Simulation summary

| Formula | System | Theory | Remark | Result |
|---|---|---|---|---|
| amorphous Al2O3 with 7.2 F per nm² | reaction F* + Hf(MeCp)2Me(OMe) → OMe* + Hf(MeCp)2MeF (Hf(MeCp)2Me(OMe) = methoxo(methyl)bis(methylcyclopentadienyl)hafnium), 2.22 nm² cell, gas at 10 Pa | transition-state theory on rev-vdW-DF2//r²SCAN+rVV10 | not checked against measurements; one patch of a glass that a learned potential made; the slab has a lower form | −k_B d ln k_des/d(1/T) of the gaseous product at 250 °C 0.97 eV; base-10 logarithm of the product desorption rate constant in s⁻¹ at 250 °C 9.9 |
| TiN(100) (clean surface) | MoCl5 adsorbed on a full inhibitor layer of 1-octanethiol (bound by OctSH → C8H17S* + ½ H2; 5.6 per nm²), less one molecule per cell,, slab cell with a surface area of 1.78 nm² | transition-state theory on optB88-vdW//r²SCAN+rVV10 | not checked against measurements; the adsorbed precursor is ionized, so this holds only at about one per cell; the reference layer relaxed to a lower form; with estimated vibrations | Arrhenius activation energy of molecular desorption at 400 °C 0.99 eV; log10 of the molecular desorption rate constant in s⁻¹ at 250 °C 7.2; log10 of the molecular desorption rate constant in s⁻¹ at 400 °C 9.4; log10 of the molecular desorption rate constant in s⁻¹ at 550 °C 10.7 |
| m-HfO2(-111) with surface hydroxyls present as bridging OH (2.3 nm⁻²) and terminal OH (2.3 nm⁻²) | reaction Ru(dmbd)(CO)3 → RuC9H10O3* (in which the surface's O-H bond parts; Ru(dmbd)(CO)3 = tricarbonyl(2,3-dimethylbutadiene)ruthenium), slab cell with a surface area of 1.31 nm² | HSE06-D3(BJ)//r²SCAN+rVV10 | r2SCAN+rVV10 missed its lab check on barriers | transition-state energy relative to the adsorbed state 0.89 eV; energy of the transition state with respect to the separated reactants -0.24 eV |
| GaN(0001) with 3/4 ML OH and 1/4 ML H2O on the top-layer Ga atoms | reaction O-H* + MoF6 → O-MoF5* + HF, slab cell with a surface area of 1.05 nm² | r²SCAN+rVV10 | this method missed its lab check on barriers; a higher saddle may lie on the way; includes a surface proton's move; the polar slab has an unscreened field; the slab has a lower form | transition-state energy relative to the adsorbed state 0.60 eV |
| amorphous SiO2 with 4.1 OH per nm² | reaction O-H* + Ru(EtCp)2 → O-Ru(EtCp)* + EtCpH (Ru(EtCp)2 = bis(ethylcyclopentadienyl)ruthenium) at a full inhibitor layer of 1,3-diisopropylimidazol-2-ylidene (bound by IiPr + H* → C9H17N2*; 0.7 per nm²), 1.45 nm² cell, gas at 10 Pa | transition-state theory on HSE06-D3(BJ)//r²SCAN+rVV10 | not checked against measurements; one patch of a glass that a learned potential made; the product can fall back, so it assumes a further step that takes 1 s; the slab has a lower form; with estimated vibrations | log10 of the net rate per site in s⁻¹ at 250 °C, ignoring competing reactions -15.3; log10 of the net rate per site in s⁻¹ at 350 °C, ignoring competing reactions -12.2 |
| amorphous Ta2O5 with 4.7 OH per nm² | reaction O-H* + MoCl5 → O-MoCl4* + HCl at a full inhibitor layer of trimethoxy(propyl)silane (bound by Si(nPr)(OMe)3 + H* → SiC5H13O2* + CH4O; 1.6 per nm²), 1.27 nm² cell | rev-vdW-DF2//r²SCAN+rVV10 | not checked against measurements; one patch of a glass that a learned potential made; the slab has a lower form | energy of the transition state with respect to the separated reactants 0.22 eV; transition-state energy relative to the adsorbed state 1.23 eV; inhibitor-induced shift in transition-state energy (inhibited minus uninhibited surface, each at its best site) 2.16 eV; reaction energy from the separated reactants to the separated products -0.17 eV |
| amorphous MoO3 surface bearing 4.1 OH groups per square nanometer, a model of the native oxide on Mo metal | reaction C2H5O* + H2O → EtOH + OH* at a full inhibitor layer of ethanol (bound by EtOH + OH* → C2H5O* + H2O; 3.4 per nm²), slab cell with a surface area of 1.46 nm² | HSE06-D3(BJ)//r²SCAN+rVV10 | r2SCAN+rVV10 missed its lab check on layers' densities and losses; one patch of a glass that a learned potential made | transition-state energy relative to the adsorbed state 0.33 eV; energy of the transition state with respect to the separated reactants 0.27 eV; reaction energy from the separated reactants to the separated products 0.26 eV |
| OH-terminated 4H-SiC(0001) (one OH per surface Si atom) | reaction O-H* + Hf(OtBu)4 → O-Hf(OtBu)3* + tBuOH (Hf(OtBu)4 = tetrakis(tert-butoxo)hafnium), slab cell with a surface area of 1.80 nm² | r²SCAN+rVV10 | not checked against measurements; on the hexagonally stacked one of this polytype's two terraces | reaction energy from the separated reactants to the separated products -1.53 eV |
| bare W(110) | reaction C4H9S* + H2 → BuSH + H* at a full inhibitor layer of butanethiol (bound by BuSH → C4H9S* + ½ H2; 6.1 per nm²), 1.48 nm² cell, gas at 10 Pa | transition-state theory on optB88-vdW//r²SCAN+rVV10 | r2SCAN+rVV10 missed its lab check on layers' densities and losses; a higher saddle may lie on the way; a lower path may exist | log10(k_rev/s⁻¹) at 250 °C 12.3; base-10 logarithm of the reactive sticking coefficient, 250 °C -19.6 |
| bare Pt(111) | H2O adsorbed on a full inhibitor layer of butanal (bound by butanal → C4H7O* + ½ H2; 5.4 per nm²), 1.67 nm² cell, gas at 10 Pa | transition-state theory on r²SCAN+rVV10 | this method missed its lab check on layers' densities and losses | log10 of the equilibrium fractional coverage of the molecular (non-dissociated) precursor state at 250 °C, ignoring its reactions -10.0 |
| Ge(100)-(2×1), with one H on each dimer atom | reaction Si2H6 → SiH3* + SiH3*, 1.28 nm² cell, gas at 10 Pa | transition-state theory on optB88-vdW//r²SCAN+rVV10 | r2SCAN+rVV10 missed its lab check on sticking probabilities; a lower path may exist; the product can fall back, so it assumes a further step that takes 1 s; with estimated vibrations | log10 of the net rate per site in s⁻¹ at 150 °C, ignoring competing reactions -23.7; log10 of the net rate per site in s⁻¹ at 250 °C, ignoring competing reactions -21.4; log10 of the net rate per site in s⁻¹ at 350 °C, ignoring competing reactions -19.8; log10 of the net rate per site in s⁻¹ at 450 °C, ignoring competing reactions -18.6 |
| wurtzite ZnO(0001) surface hydroxylated with 5.6 OH/nm² at bridging sites | reaction C4H9S* → C4H8 + SH* at a full inhibitor layer of butanethiol (bound by BuSH + OH* → C4H9S* + H2O; 5.5 per nm²), slab cell with a surface area of 1.44 nm² | rev-vdW-DF2//r²SCAN+rVV10 | r2SCAN+rVV10 missed its lab check on layers' densities and losses; the polar slab has an unscreened field | barrier height 2.72 eV; ΔE_rxn (adsorbed products) 0.91 eV; reaction energy to the separated products 1.30 eV; desorption energy E_des of the gas-phase product 0.39 eV |